{"compound": "Pm-3m Ni₃Si(100) on a P-31m CdAs₂O₆(10-10) substrate, fit 2", "method": "r²SCAN+rVV10", "smallest cross-interface atomic separation [Å]": 1.90, "interfacial dipole shift [eV]": -2.03}
{"compound": "P63/mmc Hf(0001) on R-3 La4Ti3O12(0001)", "method": "r²SCAN+rVV10", "smallest cross-interface atomic separation [Å]": 2.22, "interfacial dipole shift [eV]": 2.61}
{"compound": "P4₂/mnm MoO₂(001) on an I-4 BAsO₄(100) substrate", "method": "r²SCAN+rVV10", "smallest cross-interface atomic separation [Å]": 1.69, "interfacial dipole shift [eV]": -3.25}
{"compound": "P6₃/mmc C(0001) on a P4/nmm PrSF(001) substrate", "method": "r²SCAN+rVV10", "smallest cross-interface atomic separation [Å]": 3.56, "interfacial dipole shift [eV]": -0.620}
{"compound": "Fm-3m Cu(100) on an I-4 ZnGa₂S₄(100) substrate", "method": "r²SCAN+rVV10", "smallest cross-interface atomic separation [Å]": 2.28, "interfacial dipole shift [eV]": -1.22}
{"compound": "P2₁3 RuSi(100) on a F-43m InSb(100) substrate, fit 2", "method": "r²SCAN+rVV10", "smallest cross-interface atomic separation [Å]": 2.62, "interfacial dipole shift [eV]": -0.232}
{"compound": "Pnma Ni₂Ge(100) on a R-3m KLaO₂(10-14) substrate", "method": "r²SCAN+rVV10", "smallest cross-interface atomic separation [Å]": 1.92, "interfacial dipole shift [eV]": 2.50}
{"compound": "Fm-3m Al(100) on a P2₁/c As₂S₃(010) substrate", "method": "r²SCAN+rVV10", "smallest cross-interface atomic separation [Å]": 2.23, "interfacial dipole shift [eV]": -0.657}
{"compound": "Fm-3m TiN(100) on a F-43m BeTe(100) substrate", "method": "r²SCAN+rVV10", "smallest cross-interface atomic separation [Å]": 1.62, "interfacial dipole shift [eV]": -1.75}
{"compound": "Fm-3m Au(110) on a Fdd2 Ag₂O₃(010) substrate", "method": "r²SCAN+rVV10", "smallest cross-interface atomic separation [Å]": 2.09, "interfacial dipole shift [eV]": -1.53}
{"compound": "Fm-3m YP(100) on an I4/mmm Rb₂HgO₂(001) substrate", "method": "r²SCAN+rVV10", "smallest cross-interface atomic separation [Å]": 2.42, "interfacial dipole shift [eV]": 3.63}
{"compound": "R-3m Bi₃Se₄(0001) on a P6₃/mmc MoSe₂(0001) substrate", "method": "r²SCAN+rVV10", "smallest cross-interface atomic separation [Å]": 3.54, "interfacial dipole shift [eV]": -0.00305}